r²SCAN run on Ba2GeAs2 (P21/c) finished: median optical transition energy = 3.242 eV